{"compound": "IO₂F", "space_group": "#19", "system": "free holes", "method": "r²SCAN + SOC", "Seebeck coefficient at 600 K and a carrier concentration of 1e+18 cm⁻³ [uV/K]": 742, "Seebeck coefficient at 600 K and a carrier concentration of 1e+19 cm⁻³ [uV/K]": 544, "Seebeck coefficient at 600 K and a carrier concentration of 1e+20 cm⁻³ [uV/K]": 347, "Seebeck coefficient at 600 K and a carrier concentration of 1e+21 cm⁻³ [uV/K]": 162}
{"compound": "AuTe₂Cl", "space_group": "#63", "system": "CB electrons", "method": "r²SCAN + SOC", "remark": "The undoped crystal's own electrons and holes change the coefficient by 10 μV/K or more up to 10²⁰ per cm³ at 300 K, up to 10²¹ at 600 K and up to 10²¹ at 900 K, and the second set's often at heavier doping and lower temperature too. Those values hang on the overlap, and on giving electrons and holes the same relaxation time. r2SCAN can close a real gap. HSE06 gives these bands no gap", "(S²σ/τ)_max at T = 300 K [×10¹⁰ W/(m K² s)]": 18, "(S²σ/τ)_max at T = 600 K [×10¹⁰ W/(m K² s)]": 44, "(S²σ/τ)_max at T = 900 K [×10¹⁰ W/(m K² s)]": 60}
{"compound": "Sr₂Zn₃O₅", "space_group": "#71", "system": "free holes", "method": "HSE06 + SOC", "(S²σ/τ)_max at T = 300 K [×10¹⁰ W/(m K² s)]": 14, "(S²σ/τ)_max at T = 600 K [×10¹⁰ W/(m K² s)]": 26, "(S²σ/τ)_max at T = 900 K [×10¹⁰ W/(m K² s)]": 38}
{"compound": "SbTeI", "space_group": "C2/m", "method": "r²SCAN and r²SCAN+rVV10", "highest LO frequency of the IR-active modes [cm⁻¹]": 179}